Calculated properties

Compound & Symmetry & System & Functional & Result \\
\hline
AlB2-type ScZn2 & - & -1% biaxial strain in the (0001) plane & r2SCAN & density of states within about 0.2 eV of the Fermi level 0.575 states/eV per atom; mean Fermi velocity 5.385 10⁵ m/s; energy relative to the unstrained cell 2.137 meV/atom; mean in-plane stress, positive in tension -2.167 GPa \\
tetragonal ZrVAg & P4/nmm, #129 & at 5 GPa & SCAN & density of states within about 0.2 eV of the Fermi level 0.769 states/eV per atom \\
tetragonal ordered SrMgSi0.5Ge0.5 & P4mm, #99 & -0.75% uniaxial strain along [110] & SCAN & density of states within about 0.2 eV of the Fermi level 0.052 states/eV per atom; energy relative to the unstrained cell 0.390 meV/atom; uniaxial stress, positive in tension -0.653 GPa \\
cubic MgScCu4 & F-43m, #216 & on the lattice of MgYCu4 & LDA & density of states within about 0.2 eV of the Fermi level 0.530 states/eV per atom \\
cubic ScAgCuIn & F-43m, #216 & - & LDA & density of states within about 0.2 eV of the Fermi level 0.370 states/eV per atom; mean Fermi velocity 6.209 10⁵ m/s \\
Ba2SnGe & Amm2 & - & MS2 & density of states within about 0.2 eV of the Fermi level 0.358 states/eV per atom; mean Fermi velocity 3.117 10⁵ m/s \\
tetragonal TaNbCrRu & P4mm, #99 & - & r2SCAN & density of states within about 0.2 eV of the Fermi level 0.342 states/eV per atom; mean Fermi velocity 4.206 10⁵ m/s \\
trigonal ordered Hf0.5Zr0.5STe & P-3m1, #164 & +1% biaxial strain in the (0001) plane & LDA (VWN) & density of states within about 0.2 eV of the Fermi level 0.325 states/eV per atom \\